First-principles data

ωB97M-V//ωB97X-D3(BJ) run on the gas-phase addition RuO4 + GeH4 → RuO2(GeH3O)(OH) finished: Eckart-barrier tunneling enhancement factor at the highest saddle point at 100 °C = 1.3, Eckart-barrier tunneling enhancement factor at the highest saddle point at 200 °C = 1.2, Eckart-barrier tunneling enhancement factor at the highest saddle point at 300 °C = 1.1, Eckart-barrier tunneling enhancement factor at the highest saddle point at 400 °C = 1.1
ωB97M-V//ωB97X-D3(BJ) run on gas-phase protolysis MoO2(acac)2 + (CH3)3CNH2 → MoO2((CH3)3CNH)(acac) + Hacac, Hacac: acetylacetone (enol), acac: acetylacetonate finished: Eckart-barrier tunneling enhancement factor at the highest saddle point at 100 °C = 1, Eckart-barrier tunneling enhancement factor at the highest saddle point at 200 °C = 1, Eckart-barrier tunneling enhancement factor at the highest saddle point at 300 °C = 1, Eckart-barrier tunneling enhancement factor at the highest saddle point at 400 °C = 1